First-principles data

PBEsol gives Ti<sub>2</sub>NbCN<sub>2</sub> [Imm2, #44] an E<sub>form</sub> of -1.46 eV per atom.
RPBE gives Ca<sub>2</sub>AuAlO<sub>4</sub> [P4/mmm, #123] an E<sub>form</sub> of -1.76 eV per atom.
PBE gives InGaAs<sub>2</sub> [P3m1, #156] an E<sub>form</sub> of -0.26 eV per atom.
PBE+U predicts that Li<sub>2</sub>CdCoF<sub>7</sub> [Ima2, #46] has an E<sub>form</sub> of -2.60 eV per atom.